First-principles data

compound; symmetry; system; functional; remark; result
In4Al2NAs5; P3m1; -; LDA; doubtful: it includes the strain energy of another functional's geometry; E_f -0.2 eV/atom
Eu2MgZnAl6; C222; ε_biax = +3% in the (100) plane; HISS; -; cell volume per atom 23 A^3/atom